Calculated properties

Calculations on PtNi3Ga4 in R3 with MACE-MPA-0 (machine-learned potential) yield an atomic volume of 13 A^3/atom.

Calculations on Cs2Pb2Cl3Br3 in P-4m2 (at 2 GPa) with PBEsol yield a hole effective mass mh* harmonically averaged over directions of 0.117 m0.

Calculations on Y2CdP2Br2 in R3m (+1.5% biaxial strain in the (0001) plane) with PBE yield a theoretical Eg of 0.5 eV.

Calculations on MgCl2 in P4_2/mnm with PW91 yield a conduction-band effective mass of 0.37 m0.

With MACE-MPA-0 (machine-learned potential), we obtain for BaCo2CN in Fmmm a lowest optical phonon frequency at Γ (imaginary shown as negative) of -27.19 cm⁻¹.

Calculations on Ti7SiC8 in P3m1 with GFN1-xTB (tight binding) (remark: without LO-TO splitting) yield a highest optical phonon frequency at Γ of 811 cm⁻¹.

With SevenNet-0 (machine-learned potential), we obtain for H2TaNbO6 in R3 an atomic volume of 9 A^3/atom.

With rev-vdW-DF2, we obtain for WMo3O12 in Pm (+1% biaxial strain in the (001) plane) a theoretical direct band gap of 2.392 eV.

With PBE+D3(BJ), we obtain for 2H-SiC (started as wurtzite) an E − E(P63mc, form 1) of 4.81 meV per atom.

With PBEsol, we obtain for a sheet of W2Se3Te (-1.5% uniaxial strain in its plane, at right angles to a shortest lattice vector) a theoretical direct band gap of 1.515 eV.

Calculations on Ga2AlInAsP3 in Cm with PBEsol yield a mass density of 4.234 g/cc, an average nearest-neighbour interatomic distance of 2.387 Å, a cell length a of 13.11 Å, a unit-cell edge length b of 3.962 Å, a lattice parameter c of 6.886 Å and a conventional-cell β of 99.89 degrees.

With PBEsol, we obtain for Cs2AgAsCl6 in P4/mmm an atomic volume of 27 A^3/atom.